Simulation summary

| Compound | Space group | Method | Result |
|---|---|---|---|
| SrIr2In5 | Immm | DFT (r2SCAN) | plasma energy 4.14 eV; RMS Fermi velocity 5.76 ×10⁵ m/s; ρ·λ 17.3 ×10⁻¹⁶ Ω m²; minimum plasma frequency 3.77 eV; largest intraband plasma frequency 4.74 eV; ρλ product along the best axis 13.7 ×10⁻¹⁶ Ω m² |
| Sc2VPt9 | P4/mmm | DFT (r2SCAN) | plasma energy 3.88 eV; RMS Fermi velocity 3.69 ×10⁵ m/s; ρ·λ 13.8 ×10⁻¹⁶ Ω m²; minimum plasma frequency 3.23 eV; largest intraband plasma frequency 4.17 eV; ρλ product along the best axis 12.0 ×10⁻¹⁶ Ω m² |
| RhPtCu2 | C2/m | DFT (r2SCAN) | plasma energy 5.71 eV; RMS Fermi velocity 4.21 ×10⁵ m/s; ρ·λ 7.62 ×10⁻¹⁶ Ω m²; minimum plasma frequency 3.88 eV; largest intraband plasma frequency 6.74 eV; ρλ product along the best axis 6.01 ×10⁻¹⁶ Ω m² |
| Ca3AgAl3Si2 | P-62m | DFT (r2SCAN) | plasma energy 2.30 eV; RMS Fermi velocity 4.76 ×10⁵ m/s; ρ·λ 47.1 ×10⁻¹⁶ Ω m²; minimum plasma frequency 2.13 eV; largest intraband plasma frequency 2.37 eV; ρλ product along the best axis 46.0 ×10⁻¹⁶ Ω m² |
| Sc2V4Si3C3 | C2/c | DFT (r2SCAN) | plasma energy 2.38 eV; RMS Fermi velocity 2.01 ×10⁵ m/s; ρ·λ 19.1 ×10⁻¹⁶ Ω m²; minimum plasma frequency 1.86 eV; largest intraband plasma frequency 2.63 eV; ρλ product along the best axis 16.1 ×10⁻¹⁶ Ω m² |
| Ca2Pd4AlGe3 | P-4m2 | DFT (r2SCAN) | plasma energy 4.96 eV; RMS Fermi velocity 6.00 ×10⁵ m/s; ρ·λ 12.4 ×10⁻¹⁶ Ω m²; minimum plasma frequency 3.79 eV; largest intraband plasma frequency 5.45 eV; ρλ product along the best axis 10.0 ×10⁻¹⁶ Ω m² |
| ScZrNS | R3m | DFT (r2SCAN) | plasma energy 1.87 eV; RMS Fermi velocity 3.58 ×10⁵ m/s; ρ·λ 52.8 ×10⁻¹⁶ Ω m²; minimum plasma frequency 1.43 eV; largest intraband plasma frequency 2.05 eV; ρλ product along the best axis 44.6 ×10⁻¹⁶ Ω m² |
| VFe2Pd | P4/mmm | DFT (r2SCAN) | plasma energy 4.35 eV; RMS Fermi velocity 4.15 ×10⁵ m/s; ρ·λ 11.9 ×10⁻¹⁶ Ω m²; minimum plasma frequency 4.29 eV; largest intraband plasma frequency 4.38 eV; ρλ product along the best axis 11.6 ×10⁻¹⁶ Ω m² |
| Y3Pd4Zn7 | C2/m | DFT (r2SCAN) | plasma energy 4.02 eV; RMS Fermi velocity 5.02 ×10⁵ m/s; ρ·λ 16.3 ×10⁻¹⁶ Ω m²; minimum plasma frequency 3.38 eV; largest intraband plasma frequency 5.04 eV; ρλ product along the best axis 10.8 ×10⁻¹⁶ Ω m² |
| CuV2Te4 | Fd-3m | r2SCAN+rVV10 | plasma energy 2.21 eV; RMS Fermi velocity 3.04 ×10⁵ m/s; ρ·λ 37.8 ×10⁻¹⁶ Ω m²; transport spin polarization P_t -53 % |
| Ba3Cu2Ga4 | P-6m2 | DFT (r2SCAN) | plasma energy 3.18 eV; RMS Fermi velocity 4.42 ×10⁵ m/s; ρ·λ 25.0 ×10⁻¹⁶ Ω m²; minimum plasma frequency 1.53 eV; largest intraband plasma frequency 3.74 eV; ρλ product along the best axis 18.7 ×10⁻¹⁶ Ω m² |
| SrLa2Ag6 | P6/mmm | DFT (r2SCAN) | plasma energy 4.11 eV; RMS Fermi velocity 4.95 ×10⁵ m/s; ρ·λ 15.3 ×10⁻¹⁶ Ω m²; minimum plasma frequency 3.36 eV; largest intraband plasma frequency 4.45 eV; ρλ product along the best axis 13.7 ×10⁻¹⁶ Ω m² |
| PaMn2Si2C | P4/mmm | DFT (r2SCAN) | plasma energy 2.59 eV; RMS Fermi velocity 2.43 ×10⁵ m/s; ρ·λ 19.8 ×10⁻¹⁶ Ω m²; minimum plasma frequency 2.34 eV; largest intraband plasma frequency 3.04 eV; ρλ product along the best axis 15.1 ×10⁻¹⁶ Ω m² |
| YFeAl | Amm2 | DFT (r2SCAN) | plasma energy 1.45 eV; RMS Fermi velocity 1.61 ×10⁵ m/s; ρ·λ 40.4 ×10⁻¹⁶ Ω m²; minimum plasma frequency 1.27 eV; largest intraband plasma frequency 1.59 eV; ρλ product along the best axis 33.5 ×10⁻¹⁶ Ω m² |
| Ti5ZnAl3 | P63/mcm | DFT (r2SCAN) | plasma energy 2.06 eV; RMS Fermi velocity 2.13 ×10⁵ m/s; ρ·λ 26.8 ×10⁻¹⁶ Ω m²; minimum plasma frequency 1.54 eV; largest intraband plasma frequency 2.83 eV; ρλ product along the best axis 15.4 ×10⁻¹⁶ Ω m² |
| Ca3Ni4Si4 | Immm | DFT (r2SCAN) | plasma energy 3.94 eV; RMS Fermi velocity 4.80 ×10⁵ m/s; ρ·λ 15.8 ×10⁻¹⁶ Ω m²; minimum plasma frequency 2.61 eV; largest intraband plasma frequency 4.84 eV; ρλ product along the best axis 10.9 ×10⁻¹⁶ Ω m² |
| Sr2Rh2Sn | Fdd2 | DFT (r2SCAN) | plasma energy 2.35 eV; RMS Fermi velocity 2.90 ×10⁵ m/s; ρ·λ 28.8 ×10⁻¹⁶ Ω m²; minimum plasma frequency 1.66 eV; largest intraband plasma frequency 2.96 eV; ρλ product along the best axis 20.3 ×10⁻¹⁶ Ω m² |
| Ca2MgAu4Al3 | P-4m2 | DFT (r2SCAN) | plasma energy 5.16 eV; RMS Fermi velocity 6.53 ×10⁵ m/s; ρ·λ 12.7 ×10⁻¹⁶ Ω m²; minimum plasma frequency 4.15 eV; largest intraband plasma frequency 5.59 eV; ρλ product along the best axis 10.8 ×10⁻¹⁶ Ω m² |
| TiFe2B4 | Immm | DFT (r2SCAN) | plasma energy 3.80 eV; RMS Fermi velocity 3.74 ×10⁵ m/s; ρ·λ 13.5 ×10⁻¹⁶ Ω m²; minimum plasma frequency 3.61 eV; largest intraband plasma frequency 4.11 eV; ρλ product along the best axis 11.4 ×10⁻¹⁶ Ω m² |
| Sr2PdAg3Ga4 | P-4m2 | DFT (r2SCAN) | plasma energy 5.34 eV; RMS Fermi velocity 6.99 ×10⁵ m/s; ρ·λ 12.9 ×10⁻¹⁶ Ω m²; minimum plasma frequency 3.63 eV; largest intraband plasma frequency 6.02 eV; ρλ product along the best axis 10.1 ×10⁻¹⁶ Ω m² |
| MgHf5 | P-62m | DFT (r2SCAN) | plasma energy 2.40 eV; RMS Fermi velocity 2.76 ×10⁵ m/s; ρ·λ 25.3 ×10⁻¹⁶ Ω m²; minimum plasma frequency 2.08 eV; largest intraband plasma frequency 2.92 eV; ρλ product along the best axis 17.8 ×10⁻¹⁶ Ω m² |
| Sr3Cu2Ge3 | Cmcm | DFT (r2SCAN) | plasma energy 2.51 eV; RMS Fermi velocity 3.28 ×10⁵ m/s; ρ·λ 28.4 ×10⁻¹⁶ Ω m²; minimum plasma frequency 1.30 eV; largest intraband plasma frequency 3.59 eV; ρλ product along the best axis 16.3 ×10⁻¹⁶ Ω m² |
| Ti4VPd | C2/m | DFT (r2SCAN) | plasma energy 2.90 eV; RMS Fermi velocity 2.90 ×10⁵ m/s; ρ·λ 18.1 ×10⁻¹⁶ Ω m²; minimum plasma frequency 2.37 eV; largest intraband plasma frequency 3.33 eV; ρλ product along the best axis 14.2 ×10⁻¹⁶ Ω m² |
| ErPt2Si2 | P4/nmm | DFT (r2SCAN) | plasma energy 5.03 eV; RMS Fermi velocity 6.11 ×10⁵ m/s; ρ·λ 12.4 ×10⁻¹⁶ Ω m²; minimum plasma frequency 4.10 eV; largest intraband plasma frequency 5.43 eV; ρλ product along the best axis 10.5 ×10⁻¹⁶ Ω m² |
| Mg2NbIr3 | Cmmm | DFT (r2SCAN) | plasma energy 2.49 eV; RMS Fermi velocity 4.27 ×10⁵ m/s; ρ·λ 39.4 ×10⁻¹⁶ Ω m²; minimum plasma frequency 1.51 eV; largest intraband plasma frequency 2.89 eV; ρλ product along the best axis 29.2 ×10⁻¹⁶ Ω m² |
| Cs2MgU2S6 | C2/m | r2SCAN+rVV10 | plasma energy 0.63 eV; RMS Fermi velocity 1.57 ×10⁵ m/s; ρ·λ 206 ×10⁻¹⁶ Ω m²; minimum plasma frequency 0.05 eV; largest intraband plasma frequency 1.08 eV; ρλ product along the best axis 71.4 ×10⁻¹⁶ Ω m² |
| Bi3MnSe6 | R3 | r2SCAN+rVV10 | plasma energy 1.27 eV; RMS Fermi velocity 2.38 ×10⁵ m/s; ρ·λ 76.8 ×10⁻¹⁶ Ω m²; minimum plasma frequency 1.26 eV; largest intraband plasma frequency 1.28 eV; ρλ product along the best axis 76.4 ×10⁻¹⁶ Ω m² |
| MnIr4CuGa2 | P4/mmm | DFT (r2SCAN) | plasma energy 4.32 eV; RMS Fermi velocity 4.78 ×10⁵ m/s; ρ·λ 13.8 ×10⁻¹⁶ Ω m²; minimum plasma frequency 3.96 eV; largest intraband plasma frequency 4.49 eV; ρλ product along the best axis 12.6 ×10⁻¹⁶ Ω m² |
| La5ZnGa4 | P4/mmm | DFT (r2SCAN) | plasma energy 3.25 eV; RMS Fermi velocity 3.72 ×10⁵ m/s; ρ·λ 21.9 ×10⁻¹⁶ Ω m²; minimum plasma frequency 2.98 eV; largest intraband plasma frequency 3.37 eV; ρλ product along the best axis 19.7 ×10⁻¹⁶ Ω m² |
| In2Cr2F7 | Cmmm | r2SCAN+U | plasma energy 2.09 eV; RMS Fermi velocity 4.00 ×10⁵ m/s; ρ·λ 45.4 ×10⁻¹⁶ Ω m²; minimum plasma frequency 0.20 eV; largest intraband plasma frequency 3.53 eV; ρλ product along the best axis 15.8 ×10⁻¹⁶ Ω m² |
| La3P2O | Pnma | DFT (r2SCAN) | plasma energy 1.83 eV; RMS Fermi velocity 2.00 ×10⁵ m/s; ρ·λ 31.3 ×10⁻¹⁶ Ω m²; minimum plasma frequency 1.17 eV; largest intraband plasma frequency 2.69 eV; ρλ product along the best axis 15.4 ×10⁻¹⁶ Ω m² |
| ScHfIrPt | F-43m | DFT (r2SCAN) | plasma energy 6.42 eV; RMS Fermi velocity 6.53 ×10⁵ m/s; ρ·λ 8.04 ×10⁻¹⁶ Ω m² |